Q: What does r²SCAN+U give for MgNi2O4 in I4_1/amd?
A: The incompressibility is 168 GPa.

Q: What does r2SCAN meta-GGA give for Ni6SnTe2 in I-4m2 (remark: the magnetic order is undecided)?
A: The maximum atomic magnetic moment μ_max is 0.07 μB, the saturation magnetization is 0.02 T, the magnitude of the spin polarization at the Fermi level is 1 % and the energy of the lowest non-ferromagnetic order relative to the ferromagnetic state is 0.0 meV per magnetic atom.

Task: estimate the r2SCAN meta-GGA result for the (001) ScHf4NbSi4 surface in Pm.
Answer: surface energy 2.23 J m-2

Task: estimate the r2SCAN meta-GGA result for Ba10Cu5O17 in Immm (remark: the magnetic order is undecided).
Answer: net magnetic moment μ 0.01 μB per atom

Q: What does r2SCAN meta-GGA give for NiAs-type NiSb?
A: The calculated E_gap is 0.00 eV.

Task: estimate the r2SCAN meta-GGA result for orthorhombic MgB12C2.
Answer: rigidity modulus 227 GPa and Young's modulus (Y) 514 GPa

Task: estimate the r2SCAN meta-GGA result for ScAsTe in Pnma.
Answer: relative mass taken up as O2 in the first step 3.2 %

Task: estimate the r2SCAN meta-GGA result for Ni2CrS4 in Cm.
Answer: maximum atomic magnetic moment μ_max 2.53 μB, saturation magnetization 0.22 T and magnitude of the spin polarization at the Fermi level 57 %

Task: estimate the r2SCAN meta-GGA result for Y5Co5Ga in Cmcm.
Answer: calculated E_gap 0.00 eV

Q: What does DFT-LDA give for BaPd2In in Pmmn?
A: The net magnetic moment μ is 0.00 μB per atom.

Q: What does r2SCAN meta-GGA give for Ir3Zn2Si in P-3m1?
A: The enthalpy of formation is -0.45 eV/atom.

Q: What does r2SCAN meta-GGA give for YCo2Si in Cmcm?
A: The maximum atomic magnetic moment μ_max is 1.39 μB, the saturation magnetization is 0.00 T, the magnitude of the spin polarization at the Fermi level is 0.00 % and the energy of the lowest non-ferromagnetic order relative to the ferromagnetic state is -34 meV per magnetic atom.